Computed values

| formula | symmetry | case | theory | result |
|---|---|---|---|---|
| PtTeSe | P21/m | - | r2SCAN+D4 | bulk elastic modulus 45 GPa |
| Ti<sub>15</sub>VSi<sub>16</sub> | Cm, no. 8 | - | r2SCAN meta-GGA | bulk elastic modulus 157 GPa |
| (121)-oriented gamma′-Cu<sub>3</sub>Al surface | - | - | r2SCAN meta-GGA | work function Φ 4.77 eV |
| Fe<sub>6</sub>Ga<sub>2</sub>Al | Cm, no. 8 | - | r2SCAN meta-GGA | magnetic moment 1.66 μ_B/atom |
| Ca<sub>3</sub>SnV<sub>4</sub>(PO<sub>4</sub>)<sub>8</sub> | Cm, no. 8 | - | HSE06 hybrid DFT | volume per atom 12.3 Å^3/atom |
| Zr<sub>9</sub>S<sub>2</sub> | I4<sub>1</sub>/amd, no. 141 | - | r2SCAN meta-GGA | shear modulus 54 GPa; Young's modulus E 140 GPa |
| U2Re3Si5 | P4/mnc | - | r2SCAN meta-GGA | shear modulus 88 GPa; Young's modulus E 226 GPa |
| Sr<sub>2</sub>Nb<sub>5</sub>O<sub>9</sub> | P4/mmm, no. 123 | - | r2SCAN+rVV10 | bulk elastic modulus 203 GPa |
| TiSi<sub>2</sub>O<sub>6</sub> | C2, no. 5 | - | r2SCAN meta-GGA | volume per atom 14.3 Å^3/atom |
| V<sub>2</sub>Cr<sub>3</sub>Si<sub>3</sub> | Ibam, no. 72 | - | r2SCAN meta-GGA | shear modulus 115 GPa; Young's modulus E 262 GPa |
| Ba<sub>2</sub>Ti<sub>5</sub>O<sub>9</sub> | P4/mmm, no. 123 | - | r2SCAN meta-GGA | bulk elastic modulus 185 GPa |
| Ti2Ta2C3 | R-3m | (10-17) surface, slab: large | RPBE | adsorption energy of atomic oxygen at the GGA-RPBE level -2.673 eV |